Simulation summary

* tetragonal WO3 (space group P4/ncc), -1.5% uniaxial strain along [001]: r²SCAN (remark: doubtful: the cell's symmetry or starting geometry may have kept it from a lower structure) reciprocal of the direction-averaged inverse hole effective mass 1.609 m_e, median of the energy distribution of optical transitions 4.967 eV, energy difference ΔE with respect to the unstrained lattice 5.908 meV per atom
* Ti₃HfO₈ (space group Immm), -0.8% strain applied along the [100] axis: GFN1-xTB (tight binding) reciprocal of the direction-averaged inverse hole effective mass 0.807 m_e, energy difference ΔE with respect to the unstrained lattice 0.561 meV per atom, axial stress under uniaxial loading (tensile positive) -2.300 GPa
* Bi2S2Se (space group Pnnm): PBEsol (remark: doubtful) reciprocal of the direction-averaged inverse hole effective mass 0.219 m_e
* Sc₂S₂Se (space group Immm), under +1.5% shear between [001] and [100]: WC reciprocal of the direction-averaged inverse hole effective mass 0.323 m_e